At the SCAN level, the (11-20) surface of Al3Sb2As [P3m1] (4.3 Å film) (remark: doubtful: it includes the strain energy of another functional's geometry) shows a γ_surf of 0.56 J/m2.
According to PBE, CdNiSe2 [R3m] has a V/N of 24.0 Å3/atom.
According to PBE, Au at a substitutional site (Au_Cu) in fcc Cu (1 in every 27 substituted) (remark: doubtful: it includes the strain energy of another functional's geometry) has a ΔE_sub of -0.05 eV.
According to r2SCAN, Al3B5N8 [Cm] has a unit-cell edge length a of 18.21 Å, a b of 2.767 Å and a length of lattice vector c of 4.819 Å.
At the HSE06@PBE level, the GaIn2P3(100) surface [I-4m2] (thickness t = 6.1 Å) shows a calculated bandgap of 1.01 eV.
According to PBEsol, the (110) surface of MgCuSn [F-43m] (4.4 Å film) has a work function Φ of 4.18 eV.
According to PET-MAD-S 1.6 (machine-learned potential), AuCdSn2 [P-3m1] has a V/N of 25.1 Å3/atom.
At the PBE level, a (001) slab of MoSi6W2 (~10 Å thick ({100} of the parent tetragonal lattice), outermost W replaced by Ta) shows an avg. NN distance rNN of 2.598 Å, a z_max − z_min of the atomic positions of 8.068 Å and a nearest-neighbour distance from a substitution site to the rest of the slab of 2.630 Å.
According to PBE, the Al2NP(11-20) surface [R3m] (thickness t = 6.9 Å) (remark: doubtful: it includes the strain energy of another functional's geometry) has a γ_surf of 0.44 J/m2.
At the PBE level, the CuP2(001) surface [P21/c] (thickness t = 10.5 Å) shows an avg. NN distance rNN of 2.226 Å, a film thickness (nucleus to nucleus) of 9.377 Å and a smallest interatomic separation of 2.159 Å.
At the HSE06 level, Ba at the Na position (Ba_Na) in NaNbSe2 [P63/mmc] (doped with 25% barium and biaxially strained by +1.2% in the (0001) plane) shows a calculated ε(lowest unoccupied) − ε(highest occupied) of 0.000 eV.
At the PBEsol level, Zn at the Si position (Zn_Si) in GeSiTi [Fdd2] (1 in every 12 substituted) shows an average DOS within approximately ±0.4 eV of the Fermi level of 0.408 states/eV per atom.